Computed values

formula, symmetry, system, functional, result, measured
As₂KPt₂, "C2/m, no. 12", -, r²SCAN+rVV10, share of sunlight that a flat surface absorbs 56 %; ratio of the second-greatest to the greatest of the three principal plasma energies 0.66; mean absorption of a small sphere in water from 400 to 700 nm 17.1 μm² per μm³, -
GaLi₂Zn, "P6₃/mmc, no. 194", -, r²SCAN+rVV10, energy of formation -0.21 eV per atom, -
HRh₃Y, "Pm3̄m, no. 221", -, r²SCAN, plasma energy in r2SCAN 5.72 eV; resistivity at 300 K of a square wire 8 nm wide in r2SCAN 27.8 μΩ cm; phonon-limited resistivity at 77 K by Ziman's formula in r2SCAN 2.30 μΩ cm; rise of the phonon-limited resistivity with temperature at 300 K in r2SCAN 0.392 % per K; Drude lifetime of the electrons at 300 K in r2SCAN 8.0 fs; ratio of the highest to the lowest resistivity by direction in r2SCAN 1, -
InSCl, Pmmn, -, HSE, calculated least direct gap 2.62 eV, -
Pd3Cu2Zn, P-3m1, -, "phonons alone in r²SCAN, at 300 K", mean free path of electrons at 300 K in r2SCAN 55.1 nm, -
BaBeS₂, "I4̄2d, no. 122", -, r²SCAN, energy of formation -1.69 eV per atom, -
Lu₃Pb₂ScTe₂, "R3m, no. 160", -, linear response in PBEsol, electron-phonon coupling λ 0.18, -
Rb₂Te₄Zn₃, "C222, no. 21", -, r²SCAN+rVV10, volume 31.7 Å³ per atom, -
AsClHg₃S₄, "P6₃mc, no. 186", "temperature: 300, bands: hse06, carriers: electrons, doping: 19", r²SCAN's bands fitted to HSE06's (with spin-orbit coupling), "band gap of the bands used, in HSE06 with spin-orbit coupling 2.22 eV", -
sulphuryl chloride (SO₂Cl₂), "Fdd2, no. 43", -, HSE, calculated least direct gap 5.22 eV, -
GeO₄Si, "P4̄2₁m, no. 113", -, r²SCAN, density-of-states mass of the electrons 0.54 mₑ; electron mass in the lightest direction 0.53 mₑ; electron mass in the heaviest direction 0.57 mₑ; electrons' distance to the next band at their edge 2.07 eV; density-of-states mass of the holes 6.01 mₑ; hole mass in the lightest direction 2.73 mₑ, -
zinc(II) selenide (ZnSe), -, -, r²SCAN, calculated band gap 1.86 eV, "band gap = 2.58 eV (sphalerite, at Γ)"
alpha2-trititanium aluminide, -, -, GGA-PBEsol, product of λ and the phonons' mean square energy 125 meV²; logarithmic mean energy of the phonons that couple 21.9 meV, -
CuNbO3, R3c, -, HSE, calculated band gap 1.80 eV, CuNbO3 (C2/m): band gap = 2.0 eV (approximate value)
NaHg3, P63/mmc, -, r²SCAN, volume 24.4 Å³ per atom, -
strontium orthoborate (Sr₃(BO₃)₂), "R3̄c, no. 167", -, "r²SCAN, averaged at 300 K", mean hole mass 2.76 mₑ, -